Calculated properties

At the r2SCAN with half a core hole level, an O atom (of a hydroxyl; neighbours Zn at 2.08 Å (which has 4 O), In at 2.22 Å (6 O), In at 2.25 Å (6 O); H at 0.971 Å; 0.97 Å from the defect) at interstitial H (charge +1; as a hydroxyl; nearest metals In at 2.7 Å, Zn at 2.8 Å, In at 2.8 Å, In at 3.1 Å and In at 3.1 Å) in InGaZnO4 (amorphous, quench rate = 270 K/ps) (remark: such values missed their lab check; a learned potential made the glass; includes a lasting rearrangement of the glass) shows an O K-edge absorption onset shift relative to the same atom without the defect of 2.51 eV and an O K-edge XAS centroid shift vs. the same atom in the defect-free structure of 1.81 eV. According to r2SCAN ΔSCF on r2SCAN+rVV10 geometries, a C atom (in a molecule with no bond to the surface; bonded to 3 H and C; one of 2 alike) of intact adsorbed iPrOH on non-crystalline SiO2 carrying 4.1 OH per nm² of surface (adsorption density 0.69 nm⁻²) (remark: its lab check passed, but had no case like this; one small patch, and a learned potential made the glass; the surface is metastable, as it has a lower form) has a C 1s core ionization energy (relative to the vacuum level of the surface with no adsorbate, calibrated using one experimental peak) of 290.12 eV.